{"formula": "Bi2Sb2SeTe4S", "case": "isolated sheet", "xc": "DFT-PBE", "mean nearest-neighbour distance [angstrom]": 2.919, "vertical distance between the top and bottom atoms [angstrom]": 7.494, "lattice parameter a [angstrom]": 4.268, "b [angstrom]": 7.403, "average distance between Te and its 3 nearest neighbours [angstrom]": 3.077, "average distance between S and its 3 nearest neighbours [angstrom]": 2.710}
{"formula": "HfO2", "sg": "P42/nmc", "xc": "DFT-PBEsol", "remark": "doubtful", "mean nearest-neighbour distance [angstrom]": 2.057, "average distance between Hf and its 4 nearest neighbours [angstrom]": 2.057}
{"formula": "Cd2SeTe", "sg": "#156", "case": "(11-20) surface, 6.8 Å thick layer", "xc": "DFT-PBE", "mean nearest-neighbour distance [angstrom]": 2.684, "film thickness measured between the outermost atomic centers [angstrom]": 5.081, "closest atom–atom distance [angstrom]": 2.608}
{"formula": "LaAu", "sg": "Cmcm", "case": "(010) surface, 17.0 Å film", "xc": "DFT-r2SCAN", "mean nearest-neighbour distance [angstrom]": 3.141, "film thickness measured between the outermost atomic centers [angstrom]": 14.58, "closest atom–atom distance [angstrom]": 3.089}
{"formula": "Si5C3Ge2", "sg": "#5", "case": "(100) surface, 15.3 Å thick layer", "xc": "DFT-PBEsol", "mean nearest-neighbour distance [angstrom]": 2.014, "film thickness measured between the outermost atomic centers [angstrom]": 15.15, "closest atom–atom distance [angstrom]": 1.863}
{"formula": "AgY", "sg": "#221", "case": "(110) surface, 12.7 Å thick layer", "xc": "DFT-r2SCAN", "mean nearest-neighbour distance [angstrom]": 3.058, "film thickness measured between the outermost atomic centers [angstrom]": 10.24, "closest atom–atom distance [angstrom]": 2.998}
{"formula": "Fe2B", "sg": "#140", "case": "(101) surface, 4.8 Å thick layer", "xc": "DFT-PBEsol", "mean nearest-neighbour distance [angstrom]": 2.040, "film thickness measured between the outermost atomic centers [angstrom]": 3.570, "closest atom–atom distance [angstrom]": 1.981}
{"formula": "Au3AgIn", "sg": "#156", "case": "(11-20) surface, 4.6 Å thick layer", "xc": "DFT-PBE", "mean nearest-neighbour distance [angstrom]": 2.800, "film thickness measured between the outermost atomic centers [angstrom]": 2.786, "closest atom–atom distance [angstrom]": 2.775}
{"formula": "Al3In", "sg": "#139", "case": "(100) surface, 6.3 Å thick layer", "xc": "DFT-PBE", "mean nearest-neighbour distance [angstrom]": 2.952, "film thickness measured between the outermost atomic centers [angstrom]": 5.058, "closest atom–atom distance [angstrom]": 2.875}
{"formula": "rocksalt InTe", "case": "(001) surface, 15.7 Å thick layer", "xc": "DFT-PBE", "mean nearest-neighbour distance [angstrom]": 3.108, "film thickness measured between the outermost atomic centers [angstrom]": 13.14, "closest atom–atom distance [angstrom]": 3.055}
{"formula": "beta-FeB", "sg": "Pnma", "case": "(001) surface, 8.0 Å film", "xc": "DFT-PBE", "mean nearest-neighbour distance [angstrom]": 1.918, "film thickness measured between the outermost atomic centers [angstrom]": 7.013, "closest atom–atom distance [angstrom]": 1.664}
{"formula": "NbO", "sg": "#221", "case": "(110) surface, 4.0 Å thick layer", "xc": "DFT-PBEsol", "mean nearest-neighbour distance [angstrom]": 1.990, "film thickness measured between the outermost atomic centers [angstrom]": 2.673, "closest atom–atom distance [angstrom]": 1.984}
{"formula": "Ga6TeSe5", "case": "isolated sheet", "xc": "DFT-r2SCAN", "mean nearest-neighbour distance [angstrom]": 2.457, "vertical distance between the top and bottom atoms [angstrom]": 5.152, "lattice parameter a [angstrom]": 3.829, "b [angstrom]": 22.49, "average distance between Te and its 3 nearest neighbours [angstrom]": 2.655, "average distance between Se and its 3 nearest neighbours [angstrom]": 2.477}
{"formula": "Ta2NbC2Si", "sg": "I4mm", "case": "(110) surface, 6.6 Å film", "xc": "DFT-PBE", "mean nearest-neighbour distance [angstrom]": 2.194, "film thickness measured between the outermost atomic centers [angstrom]": 5.749, "closest atom–atom distance [angstrom]": 2.073}
{"formula": "SrSi2", "case": "slab model of the (001) surface, about 8 Å thick, with germanium in place of the outermost silicon", "xc": "DFT-PBEsol", "mean nearest-neighbour distance [angstrom]": 2.652, "vertical distance between the top and bottom atoms [angstrom]": 7.256, "d_NN between a substituted site and the rest of the film [angstrom]": 2.438}
{"formula": "rocksalt BaS", "case": "(110) surface, 9.1 Å thick layer", "xc": "DFT-PBE", "mean nearest-neighbour distance [angstrom]": 3.043, "film thickness measured between the outermost atomic centers [angstrom]": 6.562, "closest atom–atom distance [angstrom]": 3.035}
{"formula": "CoAg", "case": "slab model of the (11-20) surface, about 8 Å thick, with aluminum in place of the outermost silver", "xc": "DFT-PBEsol", "mean nearest-neighbour distance [angstrom]": 2.398, "vertical distance between the top and bottom atoms [angstrom]": 6.574, "d_NN between a substituted site and the rest of the film [angstrom]": 2.507}
{"formula": "scheelite-type ZrGeO4", "case": "(001) surface, 5.3 Å thick layer", "xc": "DFT-PBEsol", "mean nearest-neighbour distance [angstrom]": 1.843, "film thickness measured between the outermost atomic centers [angstrom]": 4.374, "closest atom–atom distance [angstrom]": 1.798}
{"formula": "Co2PtPd", "sg": "#47", "case": "(110) surface, 6.5 Å thick layer", "xc": "DFT-PBE", "mean nearest-neighbour distance [angstrom]": 2.585, "film thickness measured between the outermost atomic centers [angstrom]": 4.412, "closest atom–atom distance [angstrom]": 2.569}
{"formula": "In2GaAlAs4", "sg": "#8", "case": "(010) surface, 8.4 Å thick layer", "xc": "DFT-PBE", "mean nearest-neighbour distance [angstrom]": 2.521, "film thickness measured between the outermost atomic centers [angstrom]": 6.996, "closest atom–atom distance [angstrom]": 2.457}
{"formula": "η-AuSn4", "sg": "Ccce", "case": "(001) surface, 6.6 Å film", "xc": "DFT-PBE", "mean nearest-neighbour distance [angstrom]": 2.741, "film thickness measured between the outermost atomic centers [angstrom]": 4.790, "closest atom–atom distance [angstrom]": 2.725}
{"formula": "pyrite IrO2", "case": "(110) surface, 5.2 Å thick layer", "xc": "DFT-r2SCAN", "mean nearest-neighbour distance [angstrom]": 1.921, "film thickness measured between the outermost atomic centers [angstrom]": 4.716, "closest atom–atom distance [angstrom]": 1.849}
{"formula": "CoWP", "sg": "#62", "case": "(001) surface, 13.4 Å thick layer", "xc": "DFT-r2SCAN", "mean nearest-neighbour distance [angstrom]": 2.236, "film thickness measured between the outermost atomic centers [angstrom]": 12.14, "closest atom–atom distance [angstrom]": 2.142}
{"formula": "TiSi", "case": "slab model of the (100) surface, about 7 Å thick, with zirconium in place of the outermost titanium", "xc": "DFT-PBEsol", "mean nearest-neighbour distance [angstrom]": 2.659, "vertical distance between the top and bottom atoms [angstrom]": 5.786, "d_NN between a substituted site and the rest of the film [angstrom]": 2.725}
{"formula": "HfTiN2", "sg": "P-3m1", "case": "(10-10) surface, 10.7 Å film", "xc": "DFT-PBE", "mean nearest-neighbour distance [angstrom]": 2.155, "film thickness measured between the outermost atomic centers [angstrom]": 9.246, "closest atom–atom distance [angstrom]": 2.076}
{"formula": "Mg5ZnO6", "sg": "#12", "case": "(100) surface, 12.7 Å thick layer", "xc": "DFT-PBEsol", "mean nearest-neighbour distance [angstrom]": 2.098, "film thickness measured between the outermost atomic centers [angstrom]": 10.66, "closest atom–atom distance [angstrom]": 2.081}
{"formula": "ZnTeO4", "sg": "Pnma", "case": "(100) surface, 4.9 Å film", "xc": "DFT-PBE", "mean nearest-neighbour distance [angstrom]": 1.892, "film thickness measured between the outermost atomic centers [angstrom]": 4.024, "closest atom–atom distance [angstrom]": 1.860}
{"formula": "Co", "sg": "#227", "case": "(111) surface, 9.4 Å thick layer", "xc": "DFT-PBE", "mean nearest-neighbour distance [angstrom]": 2.380, "film thickness measured between the outermost atomic centers [angstrom]": 7.452, "closest atom–atom distance [angstrom]": 2.255}
{"formula": "Nb3Au2", "sg": "#139", "case": "(001) surface, 15.1 Å thick layer", "xc": "DFT-PBEsol", "mean nearest-neighbour distance [angstrom]": 2.817, "film thickness measured between the outermost atomic centers [angstrom]": 13.58, "closest atom–atom distance [angstrom]": 2.807}
{"formula": "Ba3Zn2As4", "sg": "C2/m", "case": "(010) surface, 4.5 Å film", "xc": "DFT-PBE", "mean nearest-neighbour distance [angstrom]": 2.689, "film thickness measured between the outermost atomic centers [angstrom]": 2.783, "closest atom–atom distance [angstrom]": 2.423}
{"formula": "CaZn2As2", "sg": "#164", "case": "(11-20) surface, 4.2 Å thick layer", "xc": "DFT-PBE", "mean nearest-neighbour distance [angstrom]": 2.566, "film thickness measured between the outermost atomic centers [angstrom]": 2.445, "closest atom–atom distance [angstrom]": 2.472}
{"formula": "B2 MgSc", "sg": "#221", "case": "(110) surface, 12.6 Å thick layer", "xc": "DFT-PBEsol", "mean nearest-neighbour distance [angstrom]": 3.046, "film thickness measured between the outermost atomic centers [angstrom]": 10.39, "closest atom–atom distance [angstrom]": 2.991}